Compound, Theory, Remark, Result
a-(Ta2O5)0.72(Al2O3)0.28, r²SCAN+rVV10, a learned potential made the glass, harmonic heat capacity (100 K) 0.138 J/(g K); harmonic heat capacity (150 K) 0.205 J/(g K); harmonic heat capacity (200 K) 0.259 J/(g K); harmonic heat capacity (250 K) 0.300 J/(g K); harmonic heat capacity (300 K) 0.332 J/(g K); harmonic heat capacity (400 K) 0.375 J/(g K)
Zr73W27 metallic glass, DFT (r2SCAN), a learned potential made the glass; this method failed its lab check, total thermal conductivity (100 K) 2.18 W/(m K); total thermal conductivity (150 K) 3.10 W/(m K); total thermal conductivity (200 K) 3.99 W/(m K); total thermal conductivity (250 K) 4.87 W/(m K); total thermal conductivity (400 K) 7.53 W/(m K); total thermal conductivity (500 K) 9.31 W/(m K)